First-principles data

## gaseous AlOCl2⁻, singlet, anion of: dichlorooxoaluminium
ωB97X-D3(BJ) results
vibrational zero-point energy: 0.160 eV

## a-InGaZnO4 (cooling rate 3 K/ps), Zn atom (bonded to 4 O; to 5 O without the defect; 2.49 Å from the defect) at an O vacancy holding two H (charge +2; as one H on metal and a hydroxyl; the missing O was bonded to 1 In, 1 Ga and 2 Zn; nearest metals Ga at 1.9 Å, Zn at 2.1 Å, Zn at 2.5 Å, In at 2.6 Å and Ga at 3.5 Å)
r²SCAN results
remark: not checked against measurements; a learned potential made the glass; includes a lasting rearrangement of the glass; without the cell's charged background, about 0.2 eV higher per unit of positive charge; with the core hole its sign may differ
initial-state ΔBE(Zn 1s) vs. the Zn mean in the defect-free film: 0.26 eV
initial-state Zn 1s core-level shift (CLS) from the same atom's binding energy in the pristine structure: 0.41 eV

## ordered In0.125Al0.875N [#8], Y atom occupying an In lattice site, an ordered alloy
r²SCAN results
distance between Y and its nearest neighbor N in the +1 charge state: 2.13 Å
Δr(Y) from the lattice site, q = +1: 0.15 Å
distance between Y and its nearest neighbor N in the 0 charge state: 2.14 Å
Δr(Y) from the lattice site, q = 0: 0.04 Å

## β-Si3N4(0001) with 6.0 NH2 and 6.0 NH per nm², etch step (*N)2(*NH)Si(OH) + HF(g) → (*N)2(*NH)SiF + H2O(g) (HF replacing OH), 1.50 nm² cell
r2SCAN+rVV10 results
E_HOMO of the reacted slab (E_vac = 0, any gas product removed): -4.42 eV
position of the slab's lowest empty electronic level after the step and loss of any gaseous product (vacuum level set to zero): -0.57 eV
change in outward dipole moment per cell after the reaction step and removal of any gaseous product, relative to the surface before the step: 0.05 e Å

## the reaction Mo(NH3)Br3* → Mo(HBr)(NH2)Br2* on Mo/N-terminated β-Mo2N(001)
optB88-vdW//rev-vdW-DF2 results
remark: this method puts whole depositions too far uphill
reaction energy at infinite separation of the adsorbed species: 1.27 eV

## a-InGaZnO (In:Ga:Zn = 4:2:3), O atom (neighbours Ga at 1.87 Å (which has 5 O), Zn at 1.97 Å (4 O), In at 2.11 Å (6 O); 3.07 Å from the defect) at an O vacancy (charge 0; the missing O was bonded to 1 In, 1 Ga and 1 Zn; nearest metals In at 1.4 Å, Zn at 1.9 Å, Zn at 2.7 Å, Ga at 3.1 Å and In at 3.4 Å)
HSE06 ΔSCF on r2SCAN geometries results
remark: not checked against measurements; a learned potential made the glass
O 1s core-level binding energy shift relative to the O average in the defect-free film: -0.98 eV

## H_i defect in amorphous In-Ga-Zn oxide, cation ratio In:Ga:Zn = 3:1:2
HSE06 (relaxed in HSE06) results
remark: a learned potential made the glass; not checked against measurements
SD over sites of the lowest one-hop proton transfer barrier to another O, charge state +1: 0.22 eV

## gaseous MgBr(OH)⁺, doublet, cation of: bromo(hydroxo)magnesium
ωB97X-D3(BJ) results
Mg Hirshfeld charge: 1.05 e
Br Hirshfeld charge: 0.06 e
net Hirshfeld charge of the hydroxide ligand: -0.11 e
net Hirshfeld spin population at the Mg site: 0.01
net Hirshfeld spin population at the Br site: 0.57
Hirshfeld spin on the coordinated OH group: 0.42